compound	case	functional	remark	Ti segregation energy relative to the film centre (negative if favourable) [eV per Ti]
unsupported (101) nanosheet comprising 6 cationic layers of t-ZrO₂ (P42/nmc)	indexed on a 3.6 × 3.6 × 5.2 Å cell, bare, doped with 1 Ti for Zr per 45 Å² cell, dopants in the second cation layer	LDA on r2SCAN+rVV10 geometries	the same calculation in r2SCAN+rVV10 missed its lab check	-0.121
Pca2_1 HfO₂ (100) slab in vacuum (6 cation layers)	polar axis c, 1×2 cell, bare, doped with 1 Ti for Hf per 51 Å² cell, dopants in the outermost cation layer	r2SCAN on r2SCAN+rVV10 geometries	the same calculation in r2SCAN+rVV10 missed its lab check; the doped film is only metastable with the dopants in the middle	-0.742